the ThGa2BeN4(10-18) surface (P3_121) was studied in DFT (r2SCAN), where its surface energy equals 1.7 J/m2. the In2AgNaSe4(111) surface (P2/m) was studied in r2SCAN+rVV10, where its surface energy equals 0.4 J/m2.